compound, space group, case, theory, E_f [eV per atom]
trigonal TiMnCu2O6, P-3m1, -, r²SCAN+U, -1.65
monoclinic VTaSrO6, P2_1/c, -, DFT (r2SCAN), -3.06
orthorhombic TaInTl2S5, Pnma, -, DFT (r2SCAN), -0.76
rhombohedral Ga11In2N8, R3m, spin-paired calculation, DFT (r2SCAN), -0.45
rhombohedral YSr2F7, R-3, -, DFT (r2SCAN), -4.35
monoclinic GeTa2Te4, P2_1/c, spin-paired calculation, r²SCAN+rVV10, -0.43
rhombohedral Ta4Sn2MnLi2S9, R3m, -, r²SCAN+rVV10, -1.18
orthorhombic ReGa2N3, Pmc2_1, -, DFT (r2SCAN), -0.43